Task: estimate the r²SCAN result for MoSi2(110)/Si(111), Cl interstitial at the interface (1.95×10¹⁴/cm²) (remark: another sort of site lies lower; a nearly equal site gives another shift; the contact is strongly strained; a lone dopant may differ; an idealized interface; this method failed its lab check).
Answer: segregation energy (from the interior of Si) -2.41 eV